compound & theory & remark & standard electrode potential relative to the standard hydrogen electrode (SHE) [V] \\
\hline
aqueous half-reaction [TiOF(H2O)4]⁺ + e⁻ ⇌ [TiF(OH)2(H2O)3] & r2SCAN-D4/SMD//B3LYP-D4 with 12 explicit outer waters & the method's mean absolute error on like measurements is 0.30 V & -0.83 \\